Computed values

Compound; Symmetry; Functional; Atomic volume [Å³/atom]
monoclinic Al4Ga2P3As3; Pm, no. 6; r2SCAN meta-GGA; 21.6